Computed values

Task: estimate the HSEsol result for AgSrSi [No. 119].
Answer: mean density of states in a window of roughly ±0.4 eV centred on EF 0.481 states/eV per atom

Task: estimate the r²SCAN+SOC result for the (100) surface of HfTi2Al2 [P4/mbm] (7.4 Å film).
Answer: E_vac − EF 3.93 eV

Q: What does DFT (r2SCAN) give for the (010) surface of CuZn3Ga [Cmcm] (5.7 Å film) (remark: doubtful)?
A: The mean density of states in a window of roughly ±0.2 eV centred on EF is 0.256 states/eV per atom.

Task: estimate the DFT (r2SCAN) result for the (100) facet of RhLaGe [No. 109] (8.7 Å film).
Answer: γ_surf 1.19 J m⁻²

Task: estimate the rVV10 result for Cu2HfSe3 [P21/m] (remark: without LO-TO splitting).
Answer: highest optical phonon frequency at Γ 241 1/cm

Task: estimate the hybrid DFT (HSE06) result for Mn substituting for Al in Nb2AlC MAX phase [P63/mmc] (1 in 8).
Answer: substitution energy E_sub 1.18 eV

Q: What does HISS give for the (11-20) surface of Sc4C2F [R-3m] (6.6 Å film)?
A: The E_vac − EF is 3.15 eV.

Task: estimate the DFT (PBEsol) result for Nb substituting for Sc in NiAs-type scandium monotelluride (1 in 24).
Answer: substitution energy E_sub 2.25 eV

Task: estimate the MACE-MPA-0 (machine-learned potential) result for a neutral Mg vacancy in Mg2ZrO4 [Fd-3m] (28-atom cell, from the pure elements).
Answer: defect formation enthalpy ΔHf 7.80 eV

Task: estimate the DFT (PBEsol) result for PtPu2 [No. 62] (remark: doubtful).
Answer: formation enthalpy -0.65 eV per atom

Task: estimate the DFT (r2SCAN) result for a neutral Al-on-Ti antisite defect in Al5Ti2 [No. 2] (28-atom cell).
Answer: mean density of states in a window of roughly ±0.4 eV centred on EF 0.532 states/eV per atom

Q: What does hybrid DFT (HSE06) give for PdTiSi [No. 189]?
A: The mean density of states in a window of roughly ±0.4 eV centred on EF is 0.414 states/eV per atom.